Simulation summary

Task: estimate the GGA-PBEsol result for monoclinic PdCo2NiGe4 (Pm, monoclinic).
Answer: mean distance from the Pd site to its 10 nearest neighbours 2.632 Å

Q: What does r²SCAN give for monoclinic Pt2Pd2GeSi3 (Pm, monoclinic)?
A: The mean distance from the Pd site to its 10 nearest neighbours is 2.693 Å.

Task: estimate the r²SCAN result for monoclinic Pd3NiGe4 (Pm, monoclinic).
Answer: mean distance from the Pd site to its 10 nearest neighbours 2.716 Å